{"formula": "SiHCl₃/Mo(321)", "xc": "rev-vdW-DF2", "remark": "this method missed its lab check on binding energies; some starts fell apart, so it may be short-lived", "harmonic Gibbs free energy of adsorption at 10 Pa and 200 °C [eV]": 0.31, "harmonic Gibbs free energy of adsorption at 10 Pa and 300 °C [eV]": 0.54, "harmonic Gibbs free energy of adsorption at 10 Pa and 400 °C [eV]": 0.78}
{"formula": "Hacac/Ru(101̄5) adsorption system", "case": "Hacac: acetylacetone (enol)", "xc": "optB88-vdW//rev-vdW-DF2", "remark": "the same calculation in rev-vdW-DF2 missed its lab check on binding energies", "harmonic Gibbs free energy of adsorption at 10 Pa and 200 °C [eV]": -0.99, "harmonic Gibbs free energy of adsorption at 10 Pa and 300 °C [eV]": -0.70, "harmonic Gibbs free energy of adsorption at 10 Pa and 400 °C [eV]": -0.41}